Simulation summary

An O atom (bonded to 2 Ga and 1 Zn; 3.63 Å from the defect) at interstitial H (charge -1; as a hydroxyl; nearest metals Zn at 2.4 Å, Zn at 2.5 Å, Zn at 2.6 Å, In at 2.6 Å and Ga at 2.8 Å) in a-InGaZnO4 was studied in DFT-r2SCAN (remark: not checked against measurements; a learned potential made the glass; it may ionize in a larger cell; metals trap two of the electrons, and in HSE06 such forms are almost never as stable as charge +1; without the cell's charged background, about 0.2 eV higher per unit of positive charge; with the core hole its sign may differ), where its initial-state ΔBE(O 1s) vs. the O mean in the defect-free film equals 0.00 eV and its defect-induced initial-state shift in the O 1s binding energy of the same atom equals 0.09 eV.
the intermediate in the aqueous cleavage of the Ge-N bond of Ge(OH)3-NH2 (a cluster model of the oxidised surface of a nitride of Ge) by HCl (3 further explicit waters, etchant at 1 mol/L, its parts already together, associative path; at this point: adduct) was studied in B3LYP-D4/C-PCM, where its Ge–N distance to the leaving group equals 2.005 Å, its new Ge–Cl bond length equals 2.382 Å and its angle of the new bond relative to the bond to the leaving group equals 180 °.
Within harmonic transition-state theory on rev-vdW-DF2, the reaction CHNH2* → CHNH* + H* on Mo(110) (remark: this method missed its lab check on barriers) is found to have a log₁₀ of the forward rate constant k_f (s⁻¹) at 200 °C of 7.0, a log₁₀ of the forward rate constant k_f (s⁻¹) at 300 °C of 8.1, a log₁₀ of the forward rate constant k_f (s⁻¹) at 400 °C of 8.9 and a base-10 logarithm of the per-site reverse rate constant in s⁻¹ at 300 °C and unit coverages of -3.0.
polar orthorhombic (Pca21) ZrO2 with Sb on 12.5% of the cation sites and compensating vacancies on 3.12% of the O sites (stress-free, one quasi-random Zr28Sb4O62 cell, single domain, axis 1 the long one and 3 along the polarization as counted from fluorite) was studied in DFT-r2SCAN (remark: not checked against measurements; functionals disagree widely), where its piezoelectric modulus e33 equals -6.41 C m⁻².
Within r²SCAN+rVV10, iPrOH adsorbed on 4H-SiC(0001), with one H on each top Si atom (non-dissociative adsorption, θ = 1.02 nm⁻²) is found to have a total Bader charge summed over the adsorbate atoms, net of nuclear charge of -0.01 e and a change in vacuum level on adsorption of 0.07 eV.
an isolated system of one neutral ruthenium atom and one neutral barium atom (minimum-energy electronic state among those found) was studied in scalar-relativistic r²SCAN, where its highest occupied molecular orbital energy at a separation of 0.8 Å equals -2.15 eV, its highest occupied molecular orbital energy at a separation of 0.9 Å equals -2.19 eV, its highest occupied molecular orbital energy at a separation of 1 Å equals -3.22 eV, its highest occupied molecular orbital energy at a separation of 1.1 Å equals -4.12 eV, its highest occupied molecular orbital energy at a separation of 1.2 Å equals -5.51 eV and its highest occupied molecular orbital energy at a separation of 1.3 Å equals -5.73 eV.
Within ωB97M-V/SMD//B3LYP-D4 with no outer waters, the aqueous conversion of [Y(OH)2(H2O)5]⁺ (capped octahedral, singlet) to [Y(OH)2(H2O)6]⁺ (dodecahedral, singlet) (atom balance closed with H2O(liq)) (remark: not checked against measurements) is found to have a change in standard Gibbs free energy at 25 °C of 5.5 kJ mol⁻¹.
A Cl atom (bonded to Si of the surface) of reacted BCl3 (split into CH3BCl2 (with CH3 from the slab, with no bond to the surface) and Cl (on Si)) on a-SiO2 with CH3 bonded to surface Si at 4.1 groups/nm² (coverage 0.69 × 10¹⁴ cm⁻²) was studied in r²SCAN+rVV10 (remark: one small patch, and a learned potential made the glass; other products may be lower), where its d(Cl–Si_surf) equals 2.04 Å and its height above the topmost non-hydrogen atom of the adsorbate-free surface equals -0.6 Å.